DFT results

compound  space group  case  method  enthalpy of formation [eV atom⁻¹]  observed
monoclinic Mn2Fe3VO8  No. 12  -  r2SCAN+U  -1.60  -
tetragonal CaYb4O5  No. 87  spin-paired calculation  r2SCAN  -3.18  -
Sb2S3  Cm  -  r2SCAN  -0.28  Sb2S3 (Pnma): formation enthalpy = -36 kcal/mol (298 K)
triclinic PdF2  No. 2  -  r2SCAN  -1.34  PdF2 (phase not stated): formation enthalpy = -468.6 kJ/mol (298.15 K)
orthorhombic YbAgSb  No. 62  -  r2SCAN+rVV10  -0.78  -
rhombohedral VWC2  No. 160  -  r2SCAN  -0.34  -
monoclinic Mn2Sb3O10  No. 12  -  r2SCAN+rVV10  -1.72  -
orthorhombic Ni3SnSiP  No. 36  -  PBEsol  -0.49  -